DFT results

Ba2AgGaS4 (space group P21/c); HSE06; calculated Eg: 2.97 eV
InTiTe2 (space group R3m); r²SCAN+rVV10; calculated Eg: 0.00 eV
NiV5(PO4)6 (space group P1); HSE06; calculated Eg: 0.68 eV
C11H10Cl2N4OZn (space group Fdd2); HSE06; calculated Eg: 4.46 eV
RbBiHgCl6 (space group P-31c); r²SCAN+rVV10; calculated Eg: 3.45 eV
RbLi2BN2 (space group I4/mmm); r²SCAN; calculated Eg: 3.85 eV
K2PdAt4 (space group P4/mmm); r²SCAN+rVV10; calculated Eg: 0.38 eV
NaTlSO4 (space group P31c); HSE06; calculated Eg: 5.62 eV
Li7Ba2CuN4 (space group Imm2); HSE06; calculated Eg: 1.34 eV
Ba2Ag (space group C2/m); r²SCAN; calculated Eg: 0.00 eV
Na6CoBr6Cl2 (space group R-3m); HSE06; calculated Eg: 3.96 eV
ZrFeAs2 (space group P4/nmm); HSE06; calculated Eg: 0.00 eV
Sn3Sb4 (space group P-43m); r²SCAN+rVV10; calculated Eg: 0.13 eV
Gd2Te4O11 (space group C2/c); HSE06; calculated Eg: 4.65 eV
Ni6CuZn3 (space group P21/m); r²SCAN; calculated Eg: 0.00 eV
C12H24Cl2N4NiO18Sr2 (space group P-1); r²SCAN+U+rVV10; calculated Eg: 2.64 eV
Li2MnFe(BO3)2 (space group Cc); HSE06; calculated Eg: 3.83 eV
RbTlPbBr6 (space group P312); r²SCAN+rVV10; calculated Eg: 1.55 eV
K2Y2UTe6 (space group C2/m); HSE06; calculated Eg: 1.72 eV
KLa2S3 (space group P63/mmc); HSE06; calculated Eg: 0.00 eV
Eu3As2S8 (space group R-3c); HSE06; calculated Eg: 1.62 eV
Ba3AuO (space group C2/m); HSE06; calculated Eg: 0.00 eV
CaMg2Ti2O7 (space group Cmc21); HSE06; calculated Eg: 4.21 eV
CsIn2CrF6 (space group Pnnm); r²SCAN+U; calculated Eg: 2.91 eV